Simulation summary

Crystal; System; Method; Remark; Segregation energy from a substitutional site in bulk RuAl (negative if bound) (most stable site) [eV]
Ti substituting for Ru at the Σ9 (221)[1-10] symmetric tilt grain boundary in CsCl-type RuAl; one solute atom per 0.80 nm²; DFT (PBEsol); not checked against measurements; -0.96
Co substitution for Ru at the coincidence-lattice interface between RuAl(110) and O-terminated α-quartz SiO2(0001); one solute atom per 1.26 nm², matched at 10:6 surface cells, rotated by 0°, SiO2 strained by 1.1% and -1%; DFT (PBEsol); "not checked against measurements; an idealized interface, with no sites tried inside the SiO2; the partner has distorted; the interface was relaxed in a higher electronic state"; -0.55